{"formula": "InGaZnO4 glass", "case": "reaction In-O + HF → In-F + H-O of one molecule with one In-O bond, at one 2.12 Å bond picked for a low transition state, with the attacked In bonded to 6 O, and the leaving O to 1 Zn and 2 In at angles of 116° and 138° to the bond", "xc": "PBE0-D3(BJ) on r2SCAN+rVV10 geometries", "remark": "a learned potential made the glass", "calculated Γ-point band gap of the cell before the molecule is introduced [eV]": 3.24}
{"formula": "TiN(111), with a full layer of NH in the places of the next N", "case": "reaction N-H* + TiF4 → N-TiF3* + HF (first ligand exchange), 0.93 nm² cell", "xc": "transition-state theory on RPBE//r2SCAN+rVV10", "remark": "r2SCAN+rVV10 missed its lab check on barriers; a higher saddle may lie on the way; the saddle covers only a later part of the step", "log₁₀ of the rate of crossing the barrier from the gas, per free site, in s⁻¹, at p = 1 Torr and T = 300 °C": -4.6, "log₁₀ of the rate of crossing the barrier from the gas, per free site, in s⁻¹, at p = 1 Torr and T = 400 °C": -3.7}
{"formula": "one calcium atom on an unsupported, defect-free monolayer of 1H-MoSe2", "case": "where it lands", "xc": "r2SCAN+rVV10", "Ca Bader charge [e]": 1.11, "shortest Ca-Se distance [Å]": 2.85}
{"formula": "CMo2", "sg": "Pbcn, no. 60", "case": "Ga dopant on a C site, rich limits set by the pure elements or spontaneous vacancies, ignoring other compounds", "xc": "PBEsol on r2SCAN geometries", "remark": "not checked against measurements", "heat of solution of bulk gallium at the Mo-rich limit [eV]": 4.05, "heat of solution of bulk gallium at the C-rich limit [eV]": 4.66}
{"formula": "fluorinated monoclinic ZrO2(-111) surface at a F coverage of 18.0 nm⁻²", "case": "ligand transfer F* + BCl3 → Cl* + BFCl2, which hands Cl to a top Zr atom (originally bonded to 5 F and 3 O; already with 1 Cl in place of as many F), 1.33 nm² cell", "xc": "r2SCAN+rVV10", "remark": "the starting surface has a lower form; the surface is metastable, as it has a lower form", "zero-point correction to the activation barrier from the adsorbed state [eV]": 0.00, "difference in zero-point vibrational energy between the transition state and the separated reactants [eV]": 0.02, "zero-point correction to the adsorption energy before reaction [eV]": 0.01}
{"formula": "AlH2(N(CH3)2) adsorption on Al-terminated Ni2Al3(10-11)", "xc": "optB88-vdW//rev-vdW-DF2", "remark": "the same calculation in rev-vdW-DF2 missed its lab check on binding energies", "ΔG_ads (harmonic approximation, 200 °C, 10 Pa) [eV]": -1.32, "ΔG_ads (harmonic approximation, 300 °C, 10 Pa) [eV]": -1.04, "ΔG_ads (harmonic approximation, 400 °C, 10 Pa) [eV]": -0.76}
{"formula": "HCOOH adsorbed on the Mo(321) surface precovered with 3.0 × 10^14 (CH3)3CN/cm²", "case": "1.67 nm² cell", "xc": "RPBE//rev-vdW-DF2", "remark": "the same calculation in rev-vdW-DF2 missed its lab check on clean surfaces; the layer rearranges into a lower form than its reference; the search may have missed a lower arrangement of the layer", "E_ads (negative if bound) [eV]": 0.02}
{"formula": "HfZrO4", "sg": "Pc", "case": "C on O's site next to C on O's site, polar orthorhombic phase, Hf and Zr in alternate (001) planes, charge -1, spin 1/2, on the O site with 2 Hf and 2 Zr at a mean 2.19 Å and the O site with 2 Hf and 2 Zr at a mean 2.19 Å, about C1 symmetry, nucleus: O with 2 Hf at 2.12 to 2.23 Å and 2 Zr at 2.17 to 2.24 Å, 2.85 Å from the atom with the most spin", "xc": "PBEsol on HSE06 geometries", "remark": "this charge is never the stable one", "isotropic hyperfine parameter a for ¹⁷O [MHz]": -5.31, "anisotropic part b of the ¹⁷O hyperfine interaction (A∥ = a_iso + 2b) [MHz]": -1.54, "¹⁷O NQCC [MHz]": -1.28, "Voronoi atomic spin population ρ [electrons]": 0.012}